Calculated properties

| formula | space group | theory | remark | electron effective mass m* [m0] |
|---|---|---|---|---|
| Na4SrP2 | R-3m | optB88-vdW | - | 0.12 |
| Cs2Mg3Zr2S8 | P-1, triclinic | r²SCAN+rVV10 | doubtful | 2.79 |
| LiAlI4 | I-4, tetragonal | hybrid DFT (HSE06) | doubtful | 0.51 |
| Fr2NbSeCl5 | I4mm, tetragonal | r²SCAN+D3(BJ)-ATM | - | 2.30 |
| Rb2MnI4 | I4/mmm, tetragonal | LMBJ | - | 1.96 |
| CsLiHgSe2 | I-4m2, tetragonal | PBEsol+D3 | - | 0.13 |
| CaB2ZrO6 | R-3c, rhombohedral | DFT-PBEsol | - | 1.93 |
| CdHg2ZnTe4 | R3m, rhombohedral | hybrid DFT (HSE06) | - | 0.05 |
| SrMg2As2 | I4/mmm, tetragonal | DFT (r2SCAN) | - | 0.27 |
| CdB2SiO6 | R-3 | GAM | - | 0.56 |
| Li2ZnSnSTe3 | Cm | optB88-vdW | - | 0.21 |
| MgP2O6 | P-31m | DFT-PBEsol | - | 0.45 |